bare monoclinic HfO2(-111), surface Hf atom (bonded to 6 O, and to S of the adsorbate; 1.3 Å below the adsorbate-free surface's top heavy atom) beside reacted MeSH (split into CH3S (on Hf) and H (on O)), coverage 0.76 per nm² by HSE06 ΔSCF on r2SCAN+rVV10 geometries (remark: its lab check passed, but had no case like this; its calibration, in a metal, may not carry over; other products may be lower; less sure for a transition metal in a compound) -> Hf 4f7/2 core-level binding energy (CLBE, from the surface's pre-adsorption vacuum level, aligned to one measured peak) 21.42 eV